DFT results

DFT (PBEsol) predicts that a PtCu2Al(110) slab (space group F-43m) (thickness t = 8.4 Å) has an electron work function of 4.91 eV. DFT (PBEsol) gives a Mn5Si(10-10) slab (space group P-62m) (thickness t = 14.7 Å) (remark: doubtful) an electron work function of 4.15 eV. DFT (PBEsol) predicts that an anticotunnite Mg2Si(001) slab (thickness t = 8.0 Å) has an electron work function of 3.62 eV. hybrid DFT (HSE06) predicts that a Ni3Cu(010) slab (space group C2/m) (thickness t = 3.7 Å) (remark: doubtful) has an electron work function of 4.20 eV. DFT (r2SCAN) gives a Zr8Cu(100) slab (space group I4/mmm) (thickness t = 4.7 Å) an electron work function of 3.38 eV. BLYP predicts that a CaLaSi2(001) slab (space group Cmcm) (thickness t = 13.1 Å) has an electron work function of 3.01 eV. optB88-vdW predicts that a Ta5Ni8(10-11) slab (space group R-3m) (thickness t = 4.1 Å) has an electron work function of 4.26 eV. DFT (r2SCAN) gives a SrGaP(001) slab (space group Pnma) (thickness t = 8.7 Å) (remark: doubtful) an electron work function of 3.59 eV. v2-sregTM predicts that a (101) slab of BaMg (approximately 12 Å thick, with La on the outermost Ba sites) has an electron work function of 3.32 eV. DFT (r2SCAN) predicts that a Ti2Rh(001) slab (space group Cmcm) (thickness t = 8.7 Å) has an electron work function of 4.39 eV. DFT (r2SCAN) gives a BaNi3(11-20) slab (space group R-3m) (thickness t = 12.2 Å) an electron work function of 2.92 eV. DFT (r2SCAN) predicts that a (110) slab of HfTa2Mn3 (approximately 9 Å thick, with Re on the outermost Mn sites) has an electron work function of 4.93 eV.